According to r2SCAN+rVV10, RbBaDyBr6 in P-31c has a mean Bader effective charge QB of Rb of 0.86 e, a mean Bader effective charge QB of Ba of 1.58 e, a mean Bader effective charge QB of Dy of 2.04 e and a mean Bader effective charge QB of Br of -0.75 e.
According to r2SCAN, CaFe6Ge6 in Immm has a mean Bader effective charge QB of Ca of 1.28 e, a mean Bader effective charge QB of Fe of 0.15 e and a mean Bader effective charge QB of Ge of -0.36 e.
At the r2SCAN+rVV10 level, KPbLaCl6 in P4_2nm shows a mean Bader effective charge QB of K of 0.86 e, a mean Bader effective charge QB of Pb of 1.38 e, a mean Bader effective charge QB of La of 2.14 e and a mean Bader effective charge QB of Cl of -0.73 e.
According to r2SCAN, K2LiGa3F12 in R-3m has a mean Bader effective charge QB of K of 0.94 e, a mean Bader effective charge QB of Li of 0.92 e, a mean Bader effective charge QB of Ga of 2.21 e and a mean Bader effective charge QB of F of -0.78 e.
At the r2SCAN level, Fe3Rh2Ir4 in C2/m shows a mean Bader effective charge QB of Fe of 0.73 e, a mean Bader effective charge QB of Rh of -0.15 e and a mean Bader effective charge QB of Ir of -0.47 e.
At the r2SCAN+U level, Sc4Np4O11 in Pm shows a mean Bader effective charge QB of Sc of 1.94 e, a mean Bader effective charge QB of Np of 1.99 e and a mean Bader effective charge QB of O of -1.40 e.
According to r2SCAN, Li2BaGeS4 in I-42m has a mean Bader effective charge QB of Li of 0.90 e, a mean Bader effective charge QB of Ba of 1.51 e, a mean Bader effective charge QB of Ge of 1.46 e and a mean Bader effective charge QB of S of -1.19 e.
According to r2SCAN, La6RuRh2Pd in R3 has a mean Bader effective charge QB of La of 1.11 e, a mean Bader effective charge QB of Ru of -1.77 e, a mean Bader effective charge QB of Rh of -1.71 e and a mean Bader effective charge QB of Pd of -1.50 e.
At the r2SCAN level, Zr4VRu5 in P4/mmm shows a mean Bader effective charge QB of Zr of 1.55 e, a mean Bader effective charge QB of V of 1.06 e and a mean Bader effective charge QB of Ru of -1.45 e.
According to r2SCAN+rVV10, La5SbS4 in Immm has a mean Bader effective charge QB of La of 1.58 e, a mean Bader effective charge QB of Sb of -1.66 e and a mean Bader effective charge QB of S of -1.56 e.
According to r2SCAN, Ca2CoIr3Ga4 in P-4m2 has a mean Bader effective charge QB of Ca of 1.45 e, a mean Bader effective charge QB of Co of -0.08 e, a mean Bader effective charge QB of Ir of -1.42 e and a mean Bader effective charge QB of Ga of 0.36 e.
According to r2SCAN, Ir2InAl in P4/mmm has a mean Bader effective charge QB of Ir of -1.56 e, a mean Bader effective charge QB of In of 0.84 e and a mean Bader effective charge QB of Al of 2.27 e.
According to r2SCAN, ScAlSi2 in I-4m2 has a mean Bader effective charge QB of Sc of 1.36 e, a mean Bader effective charge QB of Al of 1.22 e and a mean Bader effective charge QB of Si of -1.29 e.
According to r2SCAN+rVV10, Rb2Na2GeS4 in C2/c has a mean Bader effective charge QB of Rb of 0.82 e, a mean Bader effective charge QB of Na of 0.85 e, a mean Bader effective charge QB of Ge of 1.43 e and a mean Bader effective charge QB of S of -1.19 e.
At the r2SCAN level, BaAg5In in I-4m2 shows a mean Bader effective charge QB of Ba of 1.24 e, a mean Bader effective charge QB of Ag of -0.30 e and a mean Bader effective charge QB of In of 0.28 e.
At the r2SCAN level, LiFeVSe3 in P2_1/m shows a mean Bader effective charge QB of Li of 0.91 e, a mean Bader effective charge QB of Fe of 0.69 e, a mean Bader effective charge QB of V of 1.38 e and a mean Bader effective charge QB of Se of -1.00 e.
At the r2SCAN level, La4Zn3Si5 in P-6m2 shows a mean Bader effective charge QB of La of 1.46 e, a mean Bader effective charge QB of Zn of -0.40 e and a mean Bader effective charge QB of Si of -0.92 e.
At the r2SCAN level, IrCu2Zn in P4/mmm shows a mean Bader effective charge QB of Ir of -0.73 e, a mean Bader effective charge QB of Cu of 0.13 e and a mean Bader effective charge QB of Zn of 0.46 e.
According to r2SCAN+rVV10, AgTa2Te4 in Pm has a mean Bader effective charge QB of Ag of 0.16 e, a mean Bader effective charge QB of Ta of 1.10 e and a mean Bader effective charge QB of Te of -0.59 e.
According to r2SCAN, Mg6RuTe2 in P-62m has a mean Bader effective charge QB of Mg of 1.48 e, a mean Bader effective charge QB of Ru of -5.00 e and a mean Bader effective charge QB of Te of -1.94 e.
According to r2SCAN, Sc4Rh3Ir in I4/mmm has a mean Bader effective charge QB of Sc of 1.59 e, a mean Bader effective charge QB of Rh of -1.47 e and a mean Bader effective charge QB of Ir of -1.94 e.
According to r2SCAN, LaCo2B2N in I4/mmm has a mean Bader effective charge QB of La of 1.67 e, a mean Bader effective charge QB of Co of -0.14 e, a mean Bader effective charge QB of B of 0.37 e and a mean Bader effective charge QB of N of -2.14 e.
At the r2SCAN level, Pa4H15 in I-43d shows a mean Bader effective charge QB of Pa of 2.14 e and a mean Bader effective charge QB of H of -0.57 e.
According to r2SCAN, Ba6Si2Sb in Immm has a mean Bader effective charge QB of Ba of 0.91 e, a mean Bader effective charge QB of Si of -1.63 e and a mean Bader effective charge QB of Sb of -1.98 e.
At the r2SCAN+rVV10 level, Cs3ScAs2 in Ibam shows a mean Bader effective charge QB of Cs of 0.68 e, a mean Bader effective charge QB of Sc of 1.62 e and a mean Bader effective charge QB of As of -1.84 e.
At the r2SCAN level, Ta3Nb2Mo2 in R-3m shows a mean Bader effective charge QB of Ta of 0.10 e, a mean Bader effective charge QB of Nb of 0.48 e and a mean Bader effective charge QB of Mo of -0.64 e.
At the r2SCAN+rVV10 level, InIr4Te8 in F-43m shows a mean Bader effective charge QB of In of 0.66 e, a mean Bader effective charge QB of Ir of -0.36 e and a mean Bader effective charge QB of Te of 0.10 e.
At the r2SCAN+rVV10 level, Cs5TlI6 in C2/m shows a mean Bader effective charge QB of Cs of 0.81 e, a mean Bader effective charge QB of Tl of 0.62 e and a mean Bader effective charge QB of I of -0.78 e.
According to r2SCAN+rVV10, C6H6BrFeNO3S2 in P2_1/c has a mean Bader effective charge QB of N of -1.29 e, a mean Bader effective charge QB of H of 0.07 e, a mean Bader effective charge QB of Fe of 0.97 e, a mean Bader effective charge QB of C of 0.67 e, a mean Bader effective charge QB of O of -1.19 e and a mean Bader effective charge QB of S of -0.01 e.
According to r2SCAN, YFe11Si in C2/m has a mean Bader effective charge QB of Y of 1.68 e, a mean Bader effective charge QB of Fe of -0.10 e and a mean Bader effective charge QB of Si of -0.57 e.
According to r2SCAN+rVV10, C15H14O6 in P2_1 has a mean Bader effective charge QB of C of 0.37 e, a mean Bader effective charge QB of H of 0.08 e and a mean Bader effective charge QB of O of -1.11 e.
According to r2SCAN, BaSrCu2Ge2 in P-3m1 has a mean Bader effective charge QB of Ba of 1.24 e, a mean Bader effective charge QB of Sr of 1.40 e, a mean Bader effective charge QB of Cu of -0.39 e and a mean Bader effective charge QB of Ge of -0.93 e.